[r2SCAN+rVV10//rev-vdW-DF2] MoO₂(acac)2 on Mo(110) with 14.3 Al/nm² preadsorbed, 1.75 nm² cell, acac: acetylacetonate (remark: the same calculation in rev-vdW-DF2 missed its lab check on clean surfaces): adsorption energy (negative if bound) = -6.00 eV